DFT results

We ran transition-state theory on rev-vdW-DF2//r²SCAN+rVV10 on the reaction Hthd → thd* + H* (by O-H scission, opening one of the surface's Si-O bonds; Hthd = 2,2,6,6-tetramethyl-3,5-heptanedione (enol)) on a-SiO2 with a surface OH coverage of 4.1 per nm² (1.45 nm² surface unit cell, gas-phase pressure of 10 Pa) (remark: this method missed its lab check on sticking probabilities; one patch of a glass that a learned potential made; the slab has a lower form; with estimated vibrations) and found that its log10 of the rate constant of the reaction from the adsorbed state in s⁻¹ (250 °C) is -1.4.